First-principles data

| compound | symmetry | system | functional | remark | result | expt. |
|---|---|---|---|---|---|---|
| Li2InAlSSe3 | P1 | - | DFT-LDA | - | hole mass (harmonic mean over directions) 0.606 m_e | - |
| orthorhombic MgCu2SiS4 | Pmn2_1 | +1% (001) biaxial strain, out-of-plane dimension fixed | DFT (r2SCAN) | - | hole mass (harmonic mean over directions) 0.933 m_e | - |
| rhombohedral YCuS2 | R-3m | - | DFT (PBEsol) | - | hole mass (harmonic mean over directions) 0.563 m_e | - |
| CdS | P3m1 | on the lattice of HgS | DFT (r2SCAN) | - | hole mass (harmonic mean over directions) 0.379 m_e | unstrained CdS (wurtzite, P63mc): hole mass = 0.8 m_e |
| monoclinic Ba2SnTe3 | C2/c | +0.75% equibiaxial strain in (001) | DFT (PBEsol) | doubtful | hole mass (harmonic mean over directions) 1.054 m_e | - |
| orthorhombic RbAu2As | Cmcm | - | DFT (r2SCAN) | - | hole mass (harmonic mean over directions) 0.617 m_e | - |
| rhombohedral MgAl2HfO6 | R3 | - | DFT (r2SCAN) | doubtful | hole mass (harmonic mean over directions) 1.141 m_e | - |
| BaSrAgBi | F-43m | - | hybrid DFT (HSE06) | doubtful: the gap is so narrow that the bands may be inverted | hole mass (harmonic mean over directions) 0.159 m_e | - |
| monoclinic KRb2Ag3O6 | C2/m | C2/m ordered phase, 67% dissimilar pairs | DFT (r2SCAN) | doubtful | hole mass (harmonic mean over directions) 1.691 m_e | - |
| orthorhombic Na2AgAuTe2 | Ama2 | - | hybrid DFT (HSE06) | - | hole mass (harmonic mean over directions) 0.086 m_e | - |
| C2I4O2Pt2 | C2/c | at 6 GPa | rVV10 | - | hole mass (harmonic mean over directions) 1.423 m_e | - |
| orthorhombic CTe2 | Pbcn | +2.4% (001) biaxial strain, out-of-plane dimension fixed | r2SCAN+D3(BJ) | - | hole mass (harmonic mean over directions) 0.570 m_e; energy relative to the unstrained cell 1.879 meV/atom; mean in-plane stress, positive in tension 0.324 GPa | - |